Simulation summary

PBEsol gives AgAlSTe (space group I212121) an electron effective mass of 0.17 m_e. GAM gives AlAsSiS (space group P3m1, trigonal) an electron effective mass of 0.56 m_e. SCAN predicts that GaB2AlN3As (space group Pm, monoclinic) (remark: doubtful: the gap is so narrow that the bands may be inverted) has an electron effective mass of 0.28 m_e. PBEsol gives GeSi4C5 (space group I-4m2, tetragonal) (remark: doubtful) an electron effective mass of 0.29 m_e. r2SCAN predicts that SnCdK2Cl6 (space group R-3, rhombohedral) has an electron effective mass of 0.46 m_e. optB88-vdW gives SnSc2Se4 (space group C2/m, monoclinic) (remark: doubtful: the gap is so narrow that the bands may be inverted) an electron effective mass of 0.38 m_e. LDA predicts that BeGePAs (space group I212121, orthorhombic) has an electron effective mass of 0.31 m_e. optB88-vdW gives ZnMgLi2H6 (space group R3, rhombohedral) an electron effective mass of 0.39 m_e. r2SCAN predicts that Rb2BeO2 (space group I4/mmm) has an electron effective mass of 0.45 m_e. MS1 predicts that SrAl2O4 (space group P21/m) (remark: doubtful) has an electron effective mass of 1.20 m_e. PBEsol gives Ca3AsBrCl2 (space group P4/mmm, tetragonal) an electron effective mass of 0.37 m_e. r2SCAN+rVV10 gives WMoO6 (space group P4/n, tetragonal) (remark: doubtful) an electron effective mass of 0.30 m_e. LDA gives Sc2ZnO4 (space group R3m) an electron effective mass of 0.77 m_e. HSE06 gives Tl3VSeS3 (space group R3m) (remark: doubtful) an electron effective mass of 1.26 m_e. PBEsol gives IrCsSe2 (space group R3m, rhombohedral) an electron effective mass of 0.39 m_e. r2SCAN gives NbLaPb2O6 (space group I4/m, tetragonal) an electron effective mass of 0.35 m_e. r2SCAN+D3(BJ)-ATM+SOC gives AlLuBr6 (space group C2, monoclinic) (remark: doubtful) an electron effective mass of 0.77 m_e. PBEsol gives BiScSr2O6 (space group I4/m, tetragonal) an electron effective mass of 0.53 m_e. r2SCAN predicts that SnAl2BaO6 (space group R-3, rhombohedral) has an electron effective mass of 0.47 m_e. rVV10 predicts that Al2Au2SeS3 (space group Pm, monoclinic) has an electron effective mass of 0.44 m_e. optB88-vdW gives Au2K2Se3S (space group Amm2, orthorhombic) an electron effective mass of 0.71 m_e. r2SCAN predicts that InZnF5 (space group C2/c, monoclinic) has an electron effective mass of 0.45 m_e. r2SCAN+rVV10 predicts that AlIn5P6 (space group P3m1, trigonal) has an electron effective mass of 0.11 m_e. PBEsol predicts that Al4GaP4As (space group R3m, rhombohedral) has an electron effective mass of 0.33 m_e.